First-principles data

Compound & Symmetry & Case & Functional & Remark & Result \\
\hline
Nb$_{2}$CrRu & P4/mmm, tetragonal & (110) face, 4.4 Å thick & mBEEF & - & density of states N(E) averaged over approximately E$_{F}$ ± 0.2 eV 0.982 states/eV per atom; electron spin polarization in an energy window around E$_{F}$ -29.71 %; highest spin magnetic moment among all atomic sites 2.631 Bohr magnetons \\
Y$_{5}$SiSe$_{4}$ & I4/m, tetragonal & (100) face, 4.5 Å thick & LDA & - & density of states N(E) averaged over approximately E$_{F}$ ± 0.2 eV 0.536 states/eV per atom \\
B1 USb & - & (001) face, 9.1 Å thick & PBEsol+SOC & - & density of states N(E) averaged over approximately E$_{F}$ ± 0.2 eV 3.433 states/eV per atom; highest spin magnetic moment among all atomic sites 2.055 Bohr magnetons; magnitude of the largest atomic orbital magnetic moment 3.346 Bohr magnetons \\
Ti2PBi & P63/mmc & (11-20) surface, 9.1 Å film & HSE06 & - & density of states N(E) averaged over approximately E$_{F}$ ± 0.2 eV 0.320 states/eV per atom \\
Ni$_{2}$CuAl$_{4}$ & Amm2, orthorhombic & (010) face, 6.9 Å thick & r2SCAN+rVV10 & - & density of states N(E) averaged over approximately E$_{F}$ ± 0.2 eV 0.450 states/eV per atom \\
Bi$_{3}$Se$_{3}$O & P6$_{3}$/m, hexagonal & (0001) face, 12.1 Å thick & HSE06 & - & density of states N(E) averaged over approximately E$_{F}$ ± 0.2 eV 0.317 states/eV per atom \\
TaWS$_{3}$Se & Pm, monoclinic & ultrathin sheet, 2 ML & r2SCAN+D3(BJ) & - & density of states N(E) averaged over approximately E$_{F}$ ± 0.2 eV 0.351 states/eV per atom \\
CoAg3Cu2 & P3m1 & (11-20) surface, 8.2 Å film & r2SCAN & - & density of states N(E) averaged over approximately E$_{F}$ ± 0.2 eV 0.395 states/eV per atom; electron spin polarization in an energy window around E$_{F}$ -13.84 %; highest spin magnetic moment among all atomic sites 2.046 Bohr magnetons \\
BaMg$_{2}$Si$_{2}$ & I4/mmm, tetragonal & (100) face, 13.8 Å thick & PBEsol & - & density of states N(E) averaged over approximately E$_{F}$ ± 0.2 eV 0.383 states/eV per atom \\
VPtB & Cmcm, orthorhombic & (001) face, 10.2 Å thick & r2SCAN & - & density of states N(E) averaged over approximately E$_{F}$ ± 0.2 eV 0.742 states/eV per atom \\
TiNbNi$_{2}$Zn$_{2}$ & - & film with its surfaces parallel to the (10$\bar{1}$0) planes, thickness: approx. 15 Å & SG4 & - & density of states N(E) averaged over approximately E$_{F}$ ± 0.2 eV 0.747 states/eV per atom \\
MnPdP & P4/nmm, tetragonal & (100) face, 9.1 Å thick & HSE06 & - & density of states N(E) averaged over approximately E$_{F}$ ± 0.2 eV 0.189 states/eV per atom; electron spin polarization in an energy window around E$_{F}$ 20.69 %; highest spin magnetic moment among all atomic sites 4.055 Bohr magnetons \\
YMnFeSi$_{2}$ & I$\bar{4}$m2, tetragonal & - & LDA & - & density of states N(E) averaged over approximately E$_{F}$ ± 0.2 eV 0.582 states/eV per atom; electron spin polarization in an energy window around E$_{F}$ -25.79 %; highest spin magnetic moment among all atomic sites 1.881 Bohr magnetons \\
TaMo & - & film with its surfaces parallel to the (001) planes, approximately 11 Å thick, {110} in cubic notation, with titanium replacing the outermost tantalum & HLE17 & - & density of states N(E) averaged over approximately E$_{F}$ ± 0.2 eV 1.112 states/eV per atom \\
Bi$_{2}$InSbTe$_{6}$ & - & film with its surfaces parallel to the (010) planes, thickness ≈ 10 Å, indices referred to the ordered cell, V substituted for the outermost Sb & HSE06 & - & density of states N(E) averaged over approximately E$_{F}$ ± 0.2 eV 0.322 states/eV per atom; electron spin polarization in an energy window around E$_{F}$ -3.23 %; highest spin magnetic moment among all atomic sites 2.690 Bohr magnetons \\
Co$_{2}$NiAgAl$_{4}$ & Cmmm, orthorhombic & (100) face, 12.1 Å thick & PBEsol & - & density of states N(E) averaged over approximately E$_{F}$ ± 0.2 eV 0.510 states/eV per atom \\
AuAg$_{5}$ & P$\bar{6}$2m, hexagonal & (10$\bar{1}$0) face, 4.3 Å thick & GAM & doubtful & density of states N(E) averaged over approximately E$_{F}$ ± 0.2 eV 0.336 states/eV per atom \\
ZrTiGe & P$\bar{6}$2m, hexagonal & (10$\bar{1}$0) face, 18.3 Å thick & PBEsol & - & density of states N(E) averaged over approximately E$_{F}$ ± 0.2 eV 0.846 states/eV per atom \\
CaNbIr2Al & I-4m2 & (100) surface, 8.3 Å film & r2SCAN & - & density of states N(E) averaged over approximately E$_{F}$ ± 0.2 eV 0.732 states/eV per atom \\
CeIrGe$_{3}$ & I4mm, tetragonal & (100) face, 4.4 Å thick & PBEsol & doubtful & density of states N(E) averaged over approximately E$_{F}$ ± 0.2 eV 1.488 states/eV per atom; highest spin magnetic moment among all atomic sites 0.351 Bohr magnetons \\
MnNi$_{5}$Zn$_{6}$ & Immm, orthorhombic & (001) face, 11.3 Å thick & PBEsol & - & density of states N(E) averaged over approximately E$_{F}$ ± 0.2 eV 0.520 states/eV per atom; electron spin polarization in an energy window around E$_{F}$ -20.36 %; highest spin magnetic moment among all atomic sites 3.183 Bohr magnetons \\
Ca$_{4}$Mg & I4/m, tetragonal & (001) face, 10.0 Å thick & PBEsol & - & density of states N(E) averaged over approximately E$_{F}$ ± 0.2 eV 1.254 states/eV per atom \\
BaZnIn$_{4}$ & Cmcm, orthorhombic & (110) face, 13.5 Å thick & PBEsol & - & density of states N(E) averaged over approximately E$_{F}$ ± 0.2 eV 0.436 states/eV per atom \\
Ti$_{3}$Co$_{2}$Cu & P4/mmm, tetragonal & (110) face, 8.3 Å thick & PBEsol & - & density of states N(E) averaged over approximately E$_{F}$ ± 0.2 eV 1.053 states/eV per atom; electron spin polarization in an energy window around E$_{F}$ 12.62 %; highest spin magnetic moment among all atomic sites 0.328 Bohr magnetons \\